Task: estimate the transition-state theory on r²SCAN+rVV10 result for the reaction [C3H4F3S]* + HfCl4 → Cl* + [C3H4F3S]HfCl3 at a full inhibitor layer of CF3C2H4SH (bound by CF3C2H4SH + OH* → C3H4SF3* + H2O; 3.3 per nm²) on amorphous HfO2 surface bearing 6.7 OH groups per nm² (A = 1.19 nm², P = 10 Pa) (remark: not checked against measurements; from a constrained structure, not a true saddle; one patch of a glass that a learned potential made; the constraint may raise the top; the products lie above the transition state; with estimated vibrations).
Answer: base-10 logarithm of the Arrhenius A factor for reaction from the adsorbed precursor state in s⁻¹ at 250 °C 13.1 and log10(k/s⁻¹) from the adsorbed state at 250 °C 5.3

Q: What does rev-vdW-DF2//r²SCAN+rVV10 give for RuO4 adsorbed on Cl-terminated α-cristobalite SiO2(101) (4.9 Cl/nm²) (surface cell area 1.63 nm²) (remark: not checked against measurements)?
A: The ΔE_ads for the molecularly adsorbed state (negative = stable) is -0.28 eV.

Q: What does r²SCAN+rVV10 give for H2 adsorbed on a full inhibitor layer of ethanethiol (bound by EtSH → C2H5S* + ½ H2; 5.0 per nm²) on bare (100) face of TiN (surface cell area 1.78 nm²) (remark: this method missed its lab check on layers' densities and losses)?
A: The ΔE_ads for the molecularly adsorbed state (negative = stable) is -0.10 eV.

Q: What does transition-state theory on optB88-vdW//r²SCAN+rVV10 give for the reaction C2H5S* + H2O → EtSH + OH* at a full inhibitor layer of ethanethiol (bound by EtSH → C2H5S* + ½ H2; 6.1 per nm²) on W(110) (clean surface) (A = 1.48 nm², P = 10 Pa) (remark: r2SCAN+rVV10 missed its lab check on layers' densities and losses)?
A: The Arrhenius E_a of the reaction from the adsorbed state at 250 °C is 0.37 eV, the log10(k/s⁻¹) from the adsorbed state at 250 °C is 4.6, the log k_b (base 10, backward reaction, s⁻¹) at 250 °C is 11.8, the Arrhenius activation energy for product desorption into the gas phase at 250 °C is 1.15 eV, the log10[k_des(product) (s⁻¹)] at 250 °C is 7.3 and the log10 of the reactive sticking coefficient at 250 °C is -12.4.